Crystal  System  Functional  Remark  Shortest Cr-Br distance (center to ligand) [Å]  Longest Cr-Br distance (center to ligand) [Å]  Smallest Br-Cr-Br angle [degrees]  Largest Br-Cr-Br angle [degrees]
gaseous CrBr3⁺  triplet, cation of: chromium tribromide  ωB97X-D3(BJ)  a ground state's spin is unsure  2.172  2.184  113  121